DFT results

a shorted capacitor of polar (Pca21) Hf0.5Zr0.5O2 (001) between N-ended TiN(111) electrodes, 8 cation planes thick, ordered alloy, rock-salt TiN strained to fit the film, abrupt single-domain model, polarization counted from cubic fluorite by RPBE on r2SCAN+rVV10 geometries (remark: the same calculation in r2SCAN+rVV10 missed its lab check; an electrode reconstructed; includes any change in the interface's bonding) => change in the electron barrier on polarization switching (pointing away from the electrode minus toward it) -1.46 eV
glassy GeSe, reaction Ge-Se + HCl → Ge-Cl + H-Se of one molecule with one Ge-Se bond, for one 2.41 Å bond between the attacked Ge (bound to 1 Se, 3 Ge) and the leaving Se (bound to 2 Ge, bond angle 113°), selected for a low-energy transition state by PBE0-D3(BJ) on r2SCAN+rVV10 geometries (remark: the same calculation in r2SCAN+rVV10 missed its lab check on reaction energies; a learned potential made the glass; the attacked bond doesn't fully break) => reaction energy (from the free gas and the empty glass, negative if favourable) 0.13 eV
rearranged form of amorphous HfO2 with F, then modified (added HF: 1.7 per nm²), recoil ejection of HfF from the surface, simulated at 0 K in a 1.19 nm² cell, one trajectory: HfF (4 Hf-F and 1 Hf-O bonds to the surface, Hf 1.84 Å below the highest atom) kicked as a whole along the outward normal with 12.23 eV, the departing fragment being the kicked atoms plus any ligands held on them, less any that have broken away by r2SCAN molecular dynamics (remark: may be off, as the trajectory didn't conserve energy well; a learned potential made the glass) => kinetic energy of the departing fragment along the normal (at 16.3 fs) 10.09 eV, kinetic energy of the departing fragment along the normal (at 32.8 fs) 6.38 eV, kinetic energy of the departing fragment along the normal (at 56.8 fs) 2.85 eV, kinetic energy of the departing fragment along the normal (at 92.8 fs) 1.76 eV, kinetic energy of the departing fragment along the normal (at 127.3 fs) 2.81 eV, kinetic energy of the departing fragment along the normal (at 157.3 fs) 2.78 eV
amorphous In-Ga-Zn-O (In:Ga:Zn = 2:1:3), O atom (bonded to 4 In at 2.11 to 2.22 Å), quenched, defect-free, sample ID 7 by r2SCAN meta-GGA (remark: such values missed their lab check; a learned potential made the glass) => quadrupole coupling C_Q of ¹⁷O 2.20 MHz, field-gradient asymmetry η 0.72
initially bare Al(110), then modified (added Br: 8.9 per nm²), recoil ejection of Br from the surface, kick along the outward normal to the Br atom, which has 1 Br-Al bond to the surface and is outermost, 0.90 nm² cell at 0 K by r2SCAN meta-GGA => length of its Br-Al bond to the surface (before the kick) 2.25 Å, Bader charge of the kicked Br (before the kick) -0.75 e, mean Bader charge of the Al bonded to it (before the kick) 2.27 e
bare TiN(100), ordered monolayer of the alcohol C12H26O (R-OH → RO* + ½ H2, R = dodecyl), 3.74 molecules per nm², 1 per cell by BEEF-vdW on rev-vdW-DF2 geometries (remark: not checked against measurements) => reaction energy per molecule (from the uncoated surface and the gas, negative if favourable) -1.90 eV, work function of the uncoated surface 3.15 eV
clean (0001) surface of ruthenium, band of the antisymmetric C-H stretch of CH3 bonded to N (2 modes per cell) at the reacting site before the step NMe2* → NMe* + CH3* (earlier: NMe2 is adsorbed alone), 1.0 nm² per periodic cell by DFT (PBEsol) (remark: not checked against measurements) => infrared intensity (per cell, field normal to the surface) 0.0 km/mol
β-Ga₂O₃ (C2/m, No. 12), sulfur on the oxygen site, charge +1, spin 1/2, on the O site with 3 Ga at a mean 1.91 Å, about C1 symmetry, nucleus: O with 3 Ga at 1.87 to 2.06 Å, 2.54 Å from the atom with the most spin by DD-PBE0 on HSE06 geometries (remark: this charge is never the stable one) => isotropic ¹⁷O hyperfine coupling a -76.3 MHz, axial ¹⁷O hyperfine coupling b (A∥ = a + 2b) -42.6 MHz, quadrupole coupling eQVzz/h of ¹⁷O 3.93 MHz, net spin on the atom (in its Voronoi cell) 0.257 electrons
wurtzite GaN (P63mc), Ca on Ga's site, charge +1, spin 1, about Cs symmetry, nucleus: Ga with 4 N at 1.93 to 1.95 Å, 4.68 Å from the atom with the most spin, mean of 2 alike by r2SCAN on HSE06 geometries (remark: the isotropic part lacks core polarization; in a test radical the isotropic part was over 25% off the all-electron value) => isotropic ⁶⁹Ga hyperfine coupling a -9.72 MHz, axial ⁶⁹Ga hyperfine coupling b (A∥ = a + 2b) 1.50 MHz
H/Si(001)-(2×1) (fully covered apart from the reacting sites), gain peak (mostly the antisymmetric stretch of H bonded to B and Si) in the infrared difference spectrum (after less before, reacting groups only, field normal to the surface, 20 cm-1 line width) of the step B2H6(g) → BH3* + BH3(g) (at the two atoms of one dimer (bare Si and bare Si)), 2.4 nm² per periodic cell by r2SCAN+rVV10 (remark: not checked against measurements; the product may have lower forms) => infrared intensity gained (per cell, as that of one line of the same height) 1.6 km/mol
Zn₂SnO₄ (P₄₁₂₂), with 12.5% of Sn replaced by Sb (1.5 × 10^21 cm^-3), neutral dopants arranged periodically, fixed undoped r2SCAN cell, without spin-orbit interaction by HSE06 on r2SCAN geometries (remark: this method missed its lab check) => optical effective mass of the electrons 0.440 m_e, unscreened plasma energy 2.20 eV
amorphous In-Zn oxide (In:Zn = 1:3), interstitial H (charge -1) by r2SCAN meta-GGA (remark: not checked against measurements; a learned potential made the glass; with the core hole its sign may differ; some sites may ionize in a larger cell; some sites aren't minima in HSE06; some sites include a lasting rearrangement of the glass; most sites probably have a lower form) => scatter (1σ) of the initial-state O 1s binding-energy shift (among 28 sites, each averaged over the O within 4 Å of the defect, relative to the same atoms without it) 0.07 eV
gas-phase dissociative electron attachment e⁻ + Hf(NMe2)3(O2CH) → Hf(NMe2)2(O2CH) + NMe2⁻ by ωB97M-V//ωB97X-D3(BJ) (remark: not checked against measurements) => thermochemical threshold energy at 0 K 3.75 eV
S vacancy with added Cl near the interface of amorphous SiO₂ on monolayer MoS₂, 1.5 Å from interface 1 in monolayer MoS₂ by HSE06+D3(BJ) (remark: one site in one model; this method missed its lab check) => transition level above valence band of monolayer MoS2 (+1/0) 1.40 eV, transition level above valence band of monolayer MoS2 (0/-1) 2.05 eV
amorphous In-Zn mixed oxide with a molar In-to-Zn ratio of 5:1, In atom (bonded to 5 O at 2.06 to 2.29 Å), quenched, defect-free, sample ID 4 by HSE06 on r2SCAN geometries (remark: such values missed their lab check, which had only other elements; a learned potential made the glass) => quadrupole coupling C_Q of ¹¹⁵In -216 MHz
amorphous SiO2 on amorphous InGaZnO4 (model 2), O atom (bonded to 1 Ga at 1.97 Å, 2 Zn at 1.99 to 2.04 Å and 1 In at 2.36 Å; 2.9 Å from the defect's centre; 3.3 Å into the amorphous InGaZnO4 from the interface) at Cu on Ga's site with added H (charge -1; 3.7 Å into the amorphous InGaZnO4 from the interface) in a stack by PBEsol ΔSCF on HSE06 geometries (remark: atoms' shifts narrowly missed their lab check; one small model of the interface; includes a wider rearrangement of the stack; a lower structure may be missing) => core-level O 1s binding-energy shift (relative to the same atom without the defect) 0.22 eV, initial-state part of the O 1s shift (relative to the same atom without the defect) 0.47 eV, final-state (screening) part of the O 1s shift (relative to the same atom without the defect) -0.25 eV
amorphous Ga-Zn mixed oxide with a molar Ga-to-Zn ratio of 1:2, Ga atom (bonded to 5 O; 3.63 Å from the defect) at an O vacancy holding one H (charge +1; as H on metal; the missing O was bonded to 1 Ga and 2 Zn; nearest metals Ga at 1.7 Å, Zn at 1.9 Å, Zn at 3.3 Å, Zn at 3.3 Å and Ga at 3.3 Å) by r2SCAN meta-GGA (remark: not checked against measurements; a learned potential made the glass; without the cell's charged background, about 0.2 eV higher per unit of positive charge; with the core hole its sign may differ) => initial-state Ga 1s binding-energy shift (relative to its element's mean in the defect-free film) 0.06 eV, initial-state Ga 1s binding-energy shift (relative to the same atom without the defect) 0.09 eV
heavily germanium-doped GaSb (F-43m, 1.1×10²¹ dopant atoms/cm³ on 6.25% of the gallium sites), without spin-orbit coupling, r2SCAN+rVV10 cell size and shape kept as before doping, periodically spaced neutral dopants by r2SCAN meta-GGA (remark: the same calculation in HSE06 missed its lab check; the mass is rough, as the band is strongly mixed; the sampled k-points may miss some valleys) => optical effective mass of the electrons 0.205 m_e, unscreened plasma energy 2.72 eV
Ni(Me-amd)2 adsorbed on Ni/Si-terminated NiSi(111) precovered with 3.9 CH3 per nm², 1.54 nm² cell, Me-amd: N,N'-dimethylacetamidinate by rev-vdW-DF2 (remark: this method missed its lab check on clean surfaces; the layer rearranges into a higher form than its reference, and a lower one may exist) => adsorption energy (negative if bound) -3.19 eV, change in adsorption energy from the clean surface (positive if weaker) 1.69 eV
BN, recoiling B atom, hexagonal BN structure, bonded to 3 N, 192-atom cell at 0 K, at r2SCAN+rVV10's lattice, kicked about 3° off [11-20], 33° from pointing at a bonded neighbour, on a line that passes 0.1 Å from the B atom 2.5 Å ahead by r2SCAN molecular dynamics => farthest excursion of the struck atom (after a recoil of 35.7 eV) 1.90 Å, farthest excursion of the struck atom (after a recoil of 42.8 eV) 1.97 Å, farthest excursion of the struck atom (after a recoil of 51.4 eV) 2.05 Å, farthest excursion of the struck atom (after a recoil of 61.6 eV) 2.12 Å, farthest excursion of the struck atom (after a recoil of 74 eV) 2.20 Å, farthest excursion of the struck atom (after a recoil of 81 eV) 2.25 Å
SiO₂/GaN(11̄00), Si atom (bonded to 2 O at 1.60 to 1.61 Å, 1 N at 1.84 Å and 1 Si at 2.48 Å; 1.5 Å from the defect's centre; 0.9 Å into the amorphous SiO2 from the interface) at an O vacancy (charge 0; 1.4 Å into the amorphous SiO2 from the interface) in a stack by PBEsol ΔSCF on HSE06 geometries (remark: atoms' shifts narrowly missed their lab check; one small model of the interface; the frozen core made Si's shifts 12% too large in test molecules) => core-level Si 2p binding-energy shift (relative to the same atom without the defect) -0.58 eV, initial-state part of the Si 2p shift (relative to the same atom without the defect) -0.09 eV, final-state (screening) part of the Si 2p shift (relative to the same atom without the defect) -0.49 eV
third transition state in the aqueous cleavage of the Hf-O bond of Hf(OH)3-OAl(OH)2(H2O) (a cluster model of doped or mixed HfO2) by HF2⁻, 3 further explicit waters, etchant at 1 mol/L, a path on which the metal first binds the new group; at this point: Hf-O breaks by ωB97M-V/SMD//B3LYP-D4 => Hf-O Wiberg bond order (bond to the leaving group) 0.12
amorphous In-Zn mixed oxide with a molar In-to-Zn ratio of 2:1, Zn atom (bonded to 5 O at 1.97 to 2.46 Å), quenched, defect-free, sample ID 8 by HSE06 on r2SCAN geometries (remark: such values missed their lab check; a learned potential made the glass) => quadrupole coupling C_Q of ⁶⁷Zn -11.4 MHz
amorphous In-Ga-Zn-O (In:Ga:Zn = 3:2:1), In atom (bonded to 6 O; 3.73 Å from the defect) at interstitial H (charge -1; as H on metal; nearest metals Ga at 1.6 Å, Ga at 2.9 Å, In at 3.0 Å, Zn at 3.5 Å and Ga at 3.5 Å) by r2SCAN meta-GGA (remark: such values missed their lab check, which had only other elements; a learned potential made the glass; usually not the lowest form at this charge; the sign means little, as η is near 1) => quadrupole coupling C_Q of ¹¹⁵In 161 MHz, field-gradient asymmetry η 0.94
Ta2AlC (P63/mmc), Li on Ta's site by PBEsol on r2SCAN geometries (remark: not checked against measurements) => solution energy (against bulk Li and bulk Ta) 1.65 eV
hydrogenated a-Si containing 10 atomic percent hydrogen (represented by H₁₂Si₁₀₈), reaction Si-H + HCl → Si-Cl + H2 of one molecule with one Si-H bond, one 1.5-Å bond chosen because its product lies low, the Si under attack bonded to 1 H and 3 Si, the departing H to 1 Si by rev-vdW-DF2 on r2SCAN+rVV10 geometries (remark: barely checked against measurements; a learned potential made the glass; probably about 0.2 eV too low, to judge by coupled cluster on molecules) => activation barrier (from the molecule's lowest state beside the bond) 0.72 eV
OH-covered wurtzite ZnO(0001) with 5.6 bridging OH groups per nm², reaction OH* + H2S → SH* + H2O (surface group's replacement), in-plane supercell area 1.08 nm² by r2SCAN+rVV10 (remark: not checked against measurements; the polar slab has an unscreened field) => adsorption energy before reaction (negative if bound) -0.45 eV, reaction energy (from the separated reactants to the separated products, at the best site found) -0.61 eV
free-standing 1T-SnS₂ monolayer with In at the S site by rev-vdW-DF2 (remark: the same atoms are lower as another defect; a lower bound, as the guest's own compounds aren't counted; not checked against measurements) => formation energy when neutral (Sn-rich, with In from solid In) 1.00 eV, formation energy when neutral (S-rich, with In from solid In) 1.55 eV
amorphous Ta₂O₅ with 4.7 OH groups/nm², surface O atom (bonded to 2 Ta, and to Hf of the adsorbate; 1.9 Å below the adsorbate-free surface's top heavy atom) beside the adsorbed product of the step O-H* + O-Hf(NEtMe)3* → (O)2Hf(NEtMe)2* + HNEtMe (earlier: Hf(NEtMe)4 binds at O-H and loses NEtMe as HNEtMe), at a coverage of 0.79/nm² by r2SCAN on r2SCAN+rVV10 geometries (remark: one small patch, and a learned potential made the glass; the surface is metastable, as it has a lower form; the product may have lower forms) => Bader charge of O (ground state) -1.27 e, Bader charge of O (with the core hole, counting its charge) -0.78 e
amorphous InGaZnO₄ with 6.9 OH/nm², band of the symmetric N-C stretch of CH2 bonded to C and N (mixed with the C-C stretch of CH3 bonded to C; rock of CH3 bonded to C; the higher in wavenumber of 2 such; one mode per cell) at the reacting site before the step O-H* + O-SiH2(NEt2)* → (O)2SiH2* + HNEt2 (earlier: SiH2(NEt2)2 binds at O-H and loses NEt2 as HNEt2), 1.2 nm² per periodic cell by rev-vdW-DF2 (remark: one small patch, and a learned potential made the glass) => mean length of the stretching bonds 1.478 Å
reaction SiH₂I₂* → SiH₂I* + I* on Si-terminated NiSi₂(111) precovered with 5.2 CH₂CHCH₂ per nm², slab cell with a surface area of 1.15 nm² by RPBE//rev-vdW-DF2 (remark: the layer has a lower arrangement that the search missed; the barrier may be too high, as the path starts above the reactants' lowest state; the surface itself rearranges; the layer rearranges into a higher form than its reference, and a lower one may exist; the search may have missed a lower arrangement of the layer; only an estimate, as no saddle converged; it binds differently on the clean surface) => energy of the transition state less that on the clean surface, both relative to the gas 2.29 eV
bixbyite In₂O₃ (Ia3̄, No. 206), silver on the indium site, 6-coordinate In site, mean In–O bond length 2.18 Å, spin-only moments 0 μB (charge +2) and 1 μB (charge +1) by r2SCAN meta-GGA (remark: the carrier changes its orbital on the way; from an extrapolated curve; such barriers missed their lab check, and real ones can be far lower) => classical capture barrier from the configuration-coordinate curves (electron capture at charge +2) 0.27 eV